Computed values

At the DFT-r2SCAN level, MgPd2Zn (space group P4/mmm) shows a states at the Fermi level of 0.22 per eV per atom.

According to r²SCAN+U shifted to the HSE06 gap, CaMnP2O7 (space group P-1) has an onset of direct absorption at 1 per μm of 6.39 eV, a calculated onset above band gap of 0.59 eV, an onset of direct absorption at 10 per μm of 7.99 eV, a direct absorption at 589 nm of 0.00 per μm and an efficiency of an ideal solar cell 0.5 μm thick by direct absorption of 0.0 %.